Simulation summary

ZnHgS₂ (#156), under uniaxial strain of +1.6% in the [0001] direction, other dimensions fixed; Stillinger-Weber (force field); lowest optical-branch frequency at the BZ center (negative for an imaginary mode) 66.17 1/cm
CuNaSe (#129), uniaxially strained by -1% along [110]; DFT (LDA); lowest optical-branch frequency at the BZ center (negative for an imaginary mode) 60.04 1/cm